Computed values

PH4Br (P4/nmm)
functional: r2SCAN+rVV10
EFG Vzz (Br): 0.66 ×10²¹ V/m²
EFG asymmetry parameter η at the Br site: 0.00
Br quadrupolar coupling constant CQ (absolute value): 4.96 MHz
maximum bromine nuclear quadrupole resonance (NQR) frequency: 2.48 MHz

Ba3Pt2 (R-3c)
functional: r2SCAN meta-GGA
EFG Vzz (Ba): 7.16 ×10²¹ V/m²
EFG asymmetry parameter η at the Ba site: 0.73
Ba quadrupolar coupling constant CQ (absolute value): 40.9 MHz
maximum barium nuclear quadrupole resonance (NQR) frequency: 22.2 MHz

Sc3Zr2Ag (P4/mmm)
functional: r2SCAN meta-GGA
EFG Vzz (Zr): 0.78 ×10²¹ V/m²
EFG asymmetry parameter η at the Zr site: 0.00
Zr quadrupolar coupling constant CQ (absolute value): 3.33 MHz
maximum zirconium nuclear quadrupole resonance (NQR) frequency: 1.00 MHz
EFG Vzz (Ag): -4.72 ×10²¹ V/m²
EFG asymmetry parameter η at the Ag site: 0.00

Y5MgAl4 (P4/mmm)
functional: r2SCAN meta-GGA
EFG Vzz (Mg): 0.90 ×10²¹ V/m²
EFG asymmetry parameter η at the Mg site: 0.00
Mg quadrupolar coupling constant CQ (absolute value): 4.33 MHz
maximum magnesium nuclear quadrupole resonance (NQR) frequency: 1.30 MHz

Na2LaTcN4 (Pmn21)
functional: r2SCAN meta-GGA
EFG Vzz (Na): -1.06 ×10²¹ V/m²
EFG asymmetry parameter η at the Na site: 0.77
Na quadrupolar coupling constant CQ (absolute value): 2.66 MHz
maximum sodium nuclear quadrupole resonance (NQR) frequency: 1.46 MHz
EFG Vzz (La): 5.41 ×10²¹ V/m²
EFG asymmetry parameter η at the La site: 0.70

Pd6AgAl (P4/mmm)
functional: r2SCAN meta-GGA
EFG Vzz (Ag): 0.76 ×10²¹ V/m²
EFG asymmetry parameter η at the Ag site: 0.00
EFG Vzz (Al): -0.47 ×10²¹ V/m²
EFG asymmetry parameter η at the Al site: 0.00
Al quadrupolar coupling constant CQ (absolute value): 1.66 MHz
maximum aluminum nuclear quadrupole resonance (NQR) frequency: 0.497 MHz

CeAg2TeO6 (R-3)
functional: r2SCAN meta-GGA
EFG Vzz (Ag): 8.35 ×10²¹ V/m²
EFG asymmetry parameter η at the Ag site: 0.00
EFG Vzz (Ce): -0.24 ×10²¹ V/m²
EFG asymmetry parameter η at the Ce site: 0.00
EFG Vzz (Te): -0.47 ×10²¹ V/m²
EFG asymmetry parameter η at the Te site: 0.00

SrAl2O4 (P6122)
functional: r2SCAN meta-GGA
EFG Vzz (Sr): -9.47 ×10²¹ V/m²
EFG asymmetry parameter η at the Sr site: 0.16
Sr quadrupolar coupling constant CQ (absolute value): 69.8 MHz
maximum strontium nuclear quadrupole resonance (NQR) frequency: 11.6 MHz
EFG Vzz (Al): 0.75 ×10²¹ V/m²
EFG asymmetry parameter η at the Al site: 0.31

Rb2HgI2F2 (I4/mmm)
functional: r2SCAN+rVV10
EFG Vzz (Rb): 3.94 ×10²¹ V/m²
EFG asymmetry parameter η at the Rb site: 0.00
Rb quadrupolar coupling constant CQ (absolute value): 12.7 MHz
maximum rubidium nuclear quadrupole resonance (NQR) frequency: 6.37 MHz
EFG Vzz (I): 50.4 ×10²¹ V/m²
EFG asymmetry parameter η at the I site: 0.00

La2ScPt4Al3 (P-4m2)
functional: r2SCAN meta-GGA
EFG Vzz (La): 6.57 ×10²¹ V/m²
EFG asymmetry parameter η at the La site: 1
La quadrupolar coupling constant CQ (absolute value): 32.7 MHz
maximum lanthanum nuclear quadrupole resonance (NQR) frequency: 6.26 MHz
EFG Vzz (Sc): 3.56 ×10²¹ V/m²
EFG asymmetry parameter η at the Sc site: 0.00

InSb3F18 (P-3c1)
functional: r2SCAN+rVV10
EFG Vzz (In): -2.50 ×10²¹ V/m²
EFG asymmetry parameter η at the In site: 0.00
In quadrupolar coupling constant CQ (absolute value): 46.6 MHz
maximum indium nuclear quadrupole resonance (NQR) frequency: 7.77 MHz
EFG Vzz (Sb): -10.2 ×10²¹ V/m²
EFG asymmetry parameter η at the Sb site: 0.77

Na2TlAsBr6 (R3)
functional: r2SCAN+rVV10
EFG Vzz (Tl): 2.53 ×10²¹ V/m²
EFG asymmetry parameter η at the Tl site: 0.00
EFG Vzz (As): 0.00 ×10²¹ V/m²

Ag2RhF5 (Cmcm)
functional: r2SCAN meta-GGA
EFG Vzz (Ag): 6.67 ×10²¹ V/m²
EFG asymmetry parameter η at the Ag site: 0.48
EFG Vzz (Rh): 9.91 ×10²¹ V/m²
EFG asymmetry parameter η at the Rh site: 0.06

CaIrZnAl (Amm2)
functional: r2SCAN meta-GGA
EFG Vzz (Zn): 4.91 ×10²¹ V/m²
EFG asymmetry parameter η at the Zn site: 0.16
Zn quadrupolar coupling constant CQ (absolute value): 14.5 MHz
maximum zinc nuclear quadrupole resonance (NQR) frequency: 4.33 MHz
EFG Vzz (Al): 3.25 ×10²¹ V/m²
EFG asymmetry parameter η at the Al site: 0.72

AgCuVO4 (I-4)
functional: r2SCAN+U
EFG Vzz (V): -1.54 ×10²¹ V/m²
EFG asymmetry parameter η at the V site: 0.00
V quadrupolar coupling constant CQ (absolute value): 1.94 MHz
maximum vanadium nuclear quadrupole resonance (NQR) frequency: 0.415 MHz
EFG Vzz (O): -4.49 ×10²¹ V/m²
EFG asymmetry parameter η at the O site: 0.99

Rh2Ir (I4/mmm)
functional: r2SCAN meta-GGA
EFG Vzz (Rh): -0.38 ×10²¹ V/m²
EFG asymmetry parameter η at the Rh site: 0.00

Tl6I5Cl (C2/m)
functional: r2SCAN+rVV10
EFG Vzz (Cl): -0.43 ×10²¹ V/m²
EFG asymmetry parameter η at the Cl site: 0.99
Cl quadrupolar coupling constant CQ (absolute value): 0.848 MHz
maximum chlorine nuclear quadrupole resonance (NQR) frequency: 0.489 MHz

LaSeS (I4/mmm)
functional: r2SCAN meta-GGA
EFG Vzz (La): -2.01 ×10²¹ V/m²
EFG asymmetry parameter η at the La site: 0.00
La quadrupolar coupling constant CQ (absolute value): 10.0 MHz
maximum lanthanum nuclear quadrupole resonance (NQR) frequency: 2.14 MHz
EFG Vzz (Se): -23.6 ×10²¹ V/m²
EFG asymmetry parameter η at the Se site: 0.33

LaNi10Si2 (Immm)
functional: r2SCAN meta-GGA
EFG Vzz (La): -8.27 ×10²¹ V/m²
EFG asymmetry parameter η at the La site: 0.34
La quadrupolar coupling constant CQ (absolute value): 41.2 MHz
maximum lanthanum nuclear quadrupole resonance (NQR) frequency: 8.72 MHz
EFG Vzz (Si): -2.53 ×10²¹ V/m²
EFG asymmetry parameter η at the Si site: 0.26

RbTl2CrCl6 (P21/c)
functional: r2SCAN+U+rVV10
EFG Vzz (Rb): 3.22 ×10²¹ V/m²
EFG asymmetry parameter η at the Rb site: 0.64
Rb quadrupolar coupling constant CQ (absolute value): 10.4 MHz
maximum rubidium nuclear quadrupole resonance (NQR) frequency: 5.55 MHz
EFG Vzz (Tl): 3.01 ×10²¹ V/m²
EFG asymmetry parameter η at the Tl site: 0.29

Rb2WBr2F4 (I4/mmm)
functional: r2SCAN+U+rVV10
EFG Vzz (Rb): 4.17 ×10²¹ V/m²
EFG asymmetry parameter η at the Rb site: 0.00
Rb quadrupolar coupling constant CQ (absolute value): 13.4 MHz
maximum rubidium nuclear quadrupole resonance (NQR) frequency: 6.72 MHz
EFG Vzz (W): -5.14 ×10²¹ V/m²
EFG asymmetry parameter η at the W site: 0.00

SrLa2Te3 (Immm)
functional: r2SCAN+rVV10
EFG Vzz (Sr): -0.50 ×10²¹ V/m²
EFG asymmetry parameter η at the Sr site: 0.24
Sr quadrupolar coupling constant CQ (absolute value): 3.69 MHz
maximum strontium nuclear quadrupole resonance (NQR) frequency: 0.612 MHz
EFG Vzz (La): 0.97 ×10²¹ V/m²
EFG asymmetry parameter η at the La site: 0.45

Ca2AgGa7 (P4mm)
functional: r2SCAN meta-GGA
EFG Vzz (Ag): -8.07 ×10²¹ V/m²
EFG asymmetry parameter η at the Ag site: 0.00

Hf4RhAl (I422)
functional: r2SCAN meta-GGA
EFG Vzz (Hf): 14.9 ×10²¹ V/m²
EFG asymmetry parameter η at the Hf site: 0.77
Hf quadrupolar coupling constant CQ (absolute value): 1218 MHz
maximum hafnium nuclear quadrupole resonance (NQR) frequency: 245 MHz
EFG Vzz (Rh): -3.91 ×10²¹ V/m²
EFG asymmetry parameter η at the Rh site: 0.00

La4CoSnBi (Cmcm)
functional: r2SCAN meta-GGA
EFG Vzz (Co): -13.2 ×10²¹ V/m²
EFG asymmetry parameter η at the Co site: 0.00
Co quadrupolar coupling constant CQ (absolute value): 134 MHz
maximum cobalt nuclear quadrupole resonance (NQR) frequency: 28.7 MHz
EFG Vzz (Sn): -3.80 ×10²¹ V/m²
EFG asymmetry parameter η at the Sn site: 0.07

Pt2Bi2Te (P21/m)
functional: r2SCAN+rVV10
EFG Vzz (Te): 20.7 ×10²¹ V/m²
EFG asymmetry parameter η at the Te site: 0.39

CsLiMoO4 (F-43m)
functional: r2SCAN meta-GGA
EFG Vzz (Cs): 0.00 ×10²¹ V/m²
EFG Vzz (Li): 0.00 ×10²¹ V/m²
EFG Vzz (Mo): 0.00 ×10²¹ V/m²
EFG Vzz (O): 1.11 ×10²¹ V/m²
EFG asymmetry parameter η at the O site: 0.00
O quadrupolar coupling constant CQ (absolute value): 0.686 MHz

Mn3Cr2Te8 (P-3m1)
functional: r2SCAN+rVV10
EFG Vzz (Mn): -1.94 ×10²¹ V/m²
EFG asymmetry parameter η at the Mn site: 0.19
Mn quadrupolar coupling constant CQ (absolute value): 15.5 MHz
maximum manganese nuclear quadrupole resonance (NQR) frequency: 4.61 MHz

Ba2IrCuN (P4/mmm)
functional: r2SCAN+rVV10
EFG Vzz (Ba): -23.2 ×10²¹ V/m²
EFG asymmetry parameter η at the Ba site: 0.03
Ba quadrupolar coupling constant CQ (absolute value): 133 MHz
maximum barium nuclear quadrupole resonance (NQR) frequency: 66.3 MHz
EFG Vzz (Cu): -0.85 ×10²¹ V/m²
EFG asymmetry parameter η at the Cu site: 0.00

Y2Ni2Zn15 (R-3m)
functional: r2SCAN meta-GGA
EFG Vzz (Y): -1.31 ×10²¹ V/m²
EFG asymmetry parameter η at the Y site: 0.00
EFG Vzz (Ni): -2.05 ×10²¹ V/m²
EFG asymmetry parameter η at the Ni site: 0.00
Ni quadrupolar coupling constant CQ (absolute value): 8.03 MHz
maximum nickel nuclear quadrupole resonance (NQR) frequency: 4.02 MHz

Sc5TiAu4 (P4/mmm)
functional: r2SCAN meta-GGA
EFG Vzz (Ti): 1.47 ×10²¹ V/m²
EFG asymmetry parameter η at the Ti site: 0.00
Ti quadrupolar coupling constant CQ (absolute value): 8.78 MHz
maximum titanium nuclear quadrupole resonance (NQR) frequency: 1.88 MHz

GdFe3(BO3)4 (R32)
functional: r2SCAN+U
EFG Vzz (Gd): -9.44 ×10²¹ V/m²
EFG asymmetry parameter η at the Gd site: 0.00
Gd quadrupolar coupling constant CQ (absolute value): 290 MHz
maximum gadolinium nuclear quadrupole resonance (NQR) frequency: 145 MHz
EFG Vzz (Fe): -1.66 ×10²¹ V/m²
EFG asymmetry parameter η at the Fe site: 0.07